Simulation summary

Calculations on the reaction Ru(hfac)2(CO)* → Ru(hfac)2* + CO* on Ru(0001) (hfac: hexafluoroacetylacetonate) with RPBE//rev-vdW-DF2 (remark: this method puts whole depositions too far uphill) yield a reaction energy (each species adsorbed separately) of -0.34 eV.
With rev-vdW-DF2, we obtain for the reaction SiHCl2* → SiHCl* + Cl* on Rh(211) (remark: not checked against measurements) a reaction energy (each species adsorbed separately) of -0.93 eV.
Calculations on the reaction O-SiH(NMe2)2* → O-SiH2(NMe2)* + MeN=CH2 (β-hydride elimination; following O-H* + SiH(NMe2)3 → O-SiH(NMe2)2* + HNMe2; the grafted Si is bonded to one O of the surface) on amorphous SiO2 with 4.1×10¹⁴ OH/cm² (1.45 nm² surface cell) with ωB97M-V//r²SCAN+rVV10 (remark: not checked against measurements; one patch of a glass that a learned potential made) yield a reaction energy (to the separated products) of 2.27 eV, a reaction energy (to the separated products, at the best site found) of 2.11 eV, a reaction energy (to the adsorbed products, before desorption) of 1.53 eV and a desorption energy of the gaseous product of 0.74 eV.
Calculations on the bond scission of adsorbed SiHCl3 that gives SiCl3* and H* on molybdenum (111) with rev-vdW-DF2 (remark: not checked against measurements) yield a reaction energy (each species adsorbed separately) of -2.46 eV.
Calculations on the reaction Si-H* + HfCp(NMe2)3 → Si-Hf(C5H5)(NMe2)2* + HNMe2 (HfCp(NMe2)3 = (cyclopentadienyl)tris(dimethylamido)hafnium) on Si(100)-(2×1), with one H on each dimer atom (1.18 nm² cell) with r²SCAN+rVV10 (remark: not checked against measurements) yield a reaction energy (from the separated reactants to the adsorbed products) of -0.53 eV, a reaction energy (from the separated reactants to the separated products) of -0.13 eV and a desorption energy of the gaseous product of 0.40 eV.
With optB88-vdW//rev-vdW-DF2, we obtain for the reaction between adsorbed Al(CH3CH(CH2)CH3)2 and adsorbed TiCl4 yielding Al(CH3CH(CH2)CH3)2Cl and TiCl3 adsorbates on aluminum-terminated Al3Ti(110) (remark: this method puts whole depositions too far uphill) a reaction energy (each species adsorbed separately) of 0.33 eV.
With r²SCAN+rVV10//rev-vdW-DF2, we obtain for the bond scission of adsorbed CHCHCHCHC that gives CCHCHCHC* and H* on iridium (111) (remark: not checked against measurements) a reaction energy (each species adsorbed separately) of -0.21 eV.
Calculations on the bond scission of adsorbed SiI3 that gives SiI2* and I* on copper (111) with optB88-vdW//rev-vdW-DF2 (remark: not checked against measurements) yield a reaction energy (each species adsorbed separately) of -0.33 eV.
Calculations on scission of surface-bound CH3C(CH)NC(CH3)N into surface-bound CH3C(CH)N and CH3CN on the Al/Ni termination of NiAl(110) with optB88-vdW//rev-vdW-DF2 (remark: not checked against measurements) yield a reaction energy (each species adsorbed separately) of 0.35 eV.
With optB88-vdW//r²SCAN+rVV10, we obtain for the reaction [C2H3O2]* + Mo(C6H6)2 → [C2H3O2]Mo(C6H6)* + C6H6 at a full inhibitor layer of acetic acid (bound by AcOH + NH2* → C2H3O2* + NH3; 4.3 per nm²), less one molecule per cell, on amorphous Si3N4 with 4.3 NH2 and 4.3 NH per nm² (1.16 nm² cell) (remark: not checked against measurements; a structure isn't fully relaxed; its edge-sharing tetrahedra may be unusually reactive; one patch of a glass that a learned potential made; the separated products may be too high; the slab has a lower form) a reaction energy (from the separated reactants to the separated products) of -0.33 eV.